Simulation summary

Si(100)(2×1) with H–Si–Si–H dimers after replacement of H by Br to a coverage of 6.8 × 10¹⁴ atoms/cm², recoil ejection of SiBr from the surface, single trajectory, recoil energy 16.44 eV, whole SiBr group kicked along the outward surface normal, 3 Si–Si bonds to the surface, group's Si atom 2.10 Å below the topmost atom, 1.18 nm² cell, 0 K by r²SCAN molecular dynamics => SiBr center-of-mass kinetic energy along the surface normal at 9.62 fs 15.48 eV, SiBr center-of-mass kinetic energy along the surface normal at 19.75 fs 13.36 eV, SiBr center-of-mass kinetic energy along the surface normal at 30.22 fs 11.11 eV, SiBr center-of-mass kinetic energy along the surface normal at 43.05 fs 9.71 eV, SiBr center-of-mass kinetic energy along the surface normal at 54.62 fs 8.86 eV, SiBr center-of-mass kinetic energy along the surface normal at 66.84 fs 8.04 eV